atomic O overlayer on the Al-Ru co-terminated (110) face of RuAl, slab area 1.01 × 10⁻¹⁴ cm² per cell; optB88-vdW//rev-vdW-DF2 (remark: not checked against measurements; the surface itself rearranges; at best metastable in rev-vdW-DF2; may be far too high, as forms that rebuild the surface were set aside); adlayer formation energy per adsorbate at 15.8/nm², with gas-phase O2 as the reference state: -3.08 eV